Simulation summary

crystal  symmetry  system  method  remark  result
ordered Mo0.375W0.625N  C2/m, No. 12  -  hybrid DFT (HSE06)  -  electronic density of states near the Fermi level (within about 0.4 eV) 0.267 states/eV per atom
Sn3Te4  R-3m, No. 166  neutral tellurium-on-tin antisite defect (site 2 of 2), tin-rich, 28 atoms/cell  rVV10  doubtful  E_form 1.12 eV
(010) RuIrCo3 surface  Imm2, No. 44  7.1 Å thick film  DFT (r2SCAN)  doubtful  workfunction 4.63 eV
Ba3Cu3Si2  R-3m, No. 166  neutral copper-on-silicon antisite defect, periodic cell with 32 atoms  hybrid DFT (HSE06)  -  electronic density of states near the Fermi level (within about 0.4 eV) 0.403 states/eV per atom
Ti3FeAl3Si2  P-62m, No. 189  -  DFT (LDA)  -  E_f -0.57 eV per atom
V5Ge  Cmmm, No. 65  -  HISS  -  calculated band-gap energy 0.00 eV
Sr2PtH4  I4/mmm, No. 139  neutral vacant hydrogen site (1-fold site), 35-atom host supercell, chemical potentials taken from the elemental phases  DFT (PBEsol)  -  E_form 1.73 eV
Ta5W4Zn  -  slab cut parallel to the (101) plane, thickness ≈ 13 Å, indexed as {510} in the underlying cubic cell  DFT (r2SCAN)  -  electronic density of states near the Fermi level (within about 0.2 eV) 0.620 states/eV per atom